First-principles data

[hybrid DFT (HSE06)] baddeleyite (zirconium dioxide), v_O–Nb_Zr center, charge +2, spin 1/2, on the O site with 3 Zr at a mean 2.09 Å, about C1 symmetry, nucleus: O with 1 Nb at 2.12 Å and 3 Zr at 2.16 to 2.30 Å, 2.12 Å from the atom with the most spin: net p spin on the atom (in its PAW sphere) = 0.012 electrons
[hybrid DFT (HSE06)] wurtzite AlN (P63mc), S on N's site next to a vacancy of N, charge +1, spin 1/2, about C1 symmetry, nucleus: N with 4 Al at 1.87 to 1.89 Å, 3.27 Å from the atom with the most spin, mean of 2 alike: net p spin on the atom (in its PAW sphere) = 0.026 electrons
[hybrid DFT (HSE06)] HfO2 (Pca21), C on O's site next to Sc on Hf's site, charge 0, spin 1/2, on the O site with 3 Hf at a mean 2.10 Å, about C1 symmetry, nucleus: O with 1 C at 1.42 Å, 1 Sc at 2.06 Å and 1 Hf at 2.14 Å, 1.42 Å from the atom with the most spin (remark: this charge is never the stable one; the electron may be partly the host's own): net p spin on the atom (in its PAW sphere) = 0.083 electrons
[hybrid DFT (HSE06)] zircon (ZrSiO4), v_Si–v_O center, charge -3, spin 1/2, about Cs symmetry, nucleus: O with 1 Si at 1.62 Å and 2 Zr at 2.15 to 2.25 Å, 2.15 Å from the atom with the most spin: net p spin on the atom (in its PAW sphere) = 0.005 electrons